Calculated properties

BaAg2 in P6/mmm by r2SCAN+SOC (remark: doubtful: it includes the strain energy of another functional's geometry) -> ΔEf -0.29 eV atom⁻¹
tetragonal Al₃IrLa in I4mm, tetragonal by DFT (PBEsol) -> ΔEf -0.65 eV atom⁻¹
monoclinic MnCa₂Br₆ in C2/m, monoclinic, sheet, 1 layer by SCAN -> effective mass of electrons 1.49 m_e
Si5Ge3Sn2 in Cm by DFT (PBEsol) -> ΔEf 0.06 eV atom⁻¹
trigonal Ti₄HfSe₅Te₅ in P3m1, trigonal, neutral Ti vacancy (V_Ti) (site 2 of 4), 45-atom cell by HSE06+D3(BJ) -> near-Fermi-level density of states (DOS, window half-width ≈ 0.4 eV) 0.289 states/eV per atom
Ag2BiSbO2S2 in Imma by r2SCAN+D3(BJ) (remark: doubtful: the cell and its end members may not have kept one structure) -> enthalpy of mixing ΔH_mix from the P4/nmm end members AgBiOS and AgSbOS -16.39 meV per atom
orthorhombic IrTaSi in Pnma, orthorhombic, neutral Ir vacancy (V_Ir), 24-atom cell, from the pure elements by r2SCAN meta-GGA -> formation enthalpy 2.91 eV
FeBiO4 in I41md by SevenNet-0 (machine-learned potential) -> GH 51.09 GPa, polycrystalline Young's modulus (Hill) 135.3 GPa, elastic modulus C11 236.3 GPa, elastic modulus C12 13.84 GPa, elastic modulus C13 109.1 GPa, elastic modulus C33 255.3 GPa
orthorhombic NiZrSi in Pnma, orthorhombic, neutral interstitial P atom (Pᵢ), 24-atom cell by r2SCAN meta-GGA -> near-Fermi-level density of states (DOS, window half-width ≈ 0.4 eV) 0.459 states/eV per atom
cubic W₅Ta₃ in Im3̄m, cubic by r2SCAN meta-GGA -> unit-cell parameter a 6.419 Å
Zr3C2Sn in P63/mmc, Mo substituting for Zr (3-fold site), 1 in 18 by HSE06 hybrid DFT (remark: doubtful) -> energy of substitution 2.39 eV
rhombohedral Pd₂MgSr in R3̄m, rhombohedral, (112̄0) surface, 4.5 Å film by N12 -> surface energy 0.95 J/m²
hexagonal In₂Ag₃La in P6₃/mmc, hexagonal by HSE06 hybrid DFT (remark: doubtful) -> near-Fermi-level density of states (DOS, window half-width ≈ 0.4 eV) 0.280 states/eV per atom
LaAuAs in P63/mmc, Sn substituting for As, 1 in 8 by mBEEF (remark: doubtful: it includes the strain energy of another functional's geometry) -> energy of substitution 0.59 eV
cubic V₃TiN₄ in Pm3̄m, cubic by r2SCAN meta-GGA (remark: doubtful: the cell and its end members may not have kept one structure) -> enthalpy of mixing ΔH_mix from the Fm3̄m end members TiN and VN 1.152 meV per atom
monoclinic Zn₃HgCdTe₅ in Cm, monoclinic, (0 1 0) surface, 8.8 Å film by PBEsol+D3(BJ) -> ionization potential (IP) 5.19 eV